First-principles data

Al2O3/GaN(0001) stack, Ga atom (bonded to 3 N at 1.91 to 1.93 Å and 1 O at 1.99 Å; 3.9 Å from the defect's centre; 0.9 Å into the GaN from the interface at the Ga face (0001) of GaN) at an O vacancy with added H (charge +3; 2.7 Å into the amorphous Al2O3 from the interface at the Ga face (0001) of GaN) in a stack | hybrid DFT (HSE06) (remark: one small model of the interface; the glass has partly ordered; includes a wider rearrangement of the stack; atoms move off their sites; the passivant doesn't stay bonded at the defect) | intrinsic-atomic-orbital (IAO) charge of Ga (ground state) 0.94 e
amorphous Al2O3 on (-201) β-Ga2O3, Ga atom (bonded to 5 O at 1.83 to 2.17 Å; 3.6 Å from the defect's centre; 0.2 Å into the β-Ga2O3 from the interface) at interstitial H (charge +1; 0.5 Å into the amorphous Al2O3 from the interface) in a stack | hybrid DFT (HSE06) (remark: one small model of the interface; the glass has partly ordered) | intrinsic-atomic-orbital (IAO) charge of Ga (ground state) 1.16 e
Al2O3/Al0.25Ga0.75N(0001) stack, Ga atom (bonded to 3 N at 1.94 to 1.97 Å and 1 S at 2.27 Å; bonded to the added S; 1.5 Å into the Al0.25Ga0.75N from the interface at the N face (000-1) of Al0.25Ga0.75N) at an N dangling bond (backed by three Ga) with S in place of the N (charge 0; 0.5 Å into the Al0.25Ga0.75N from the interface at the N face (000-1) of Al0.25Ga0.75N) in a stack | hybrid DFT (HSE06) (remark: one small model of the interface; the glass has partly ordered) | intrinsic-atomic-orbital (IAO) charge of Ga (ground state) 0.73 e
Si3N4 on the polar planes of Al0.25Ga0.75N, Ga atom (bonded to 3 N at 1.88 to 1.89 Å; 2.3 Å from the defect's centre; 1.1 Å into the Al0.25Ga0.75N from the interface at the metal face (0001) of Al0.25Ga0.75N) at an N vacancy (charge +3; 1.2 Å into the amorphous Si3N4 from the interface at the metal face (0001) of Al0.25Ga0.75N) in a stack | hybrid DFT (HSE06) (remark: one small model of the interface) | intrinsic-atomic-orbital (IAO) charge of Ga (ground state) 0.91 e